First-principles data

We ran ωB97X-D3(BJ) on gaseous Ru(CO)4(py)⁻ (doublet, in loosely held pieces, anion of: tetracarbonyl(pyridine)ruthenium) and found that its charge on the Ru atom from Hirshfeld population analysis (HPA) is 0.07 e and its Ru Hirshfeld spin population is 0.32.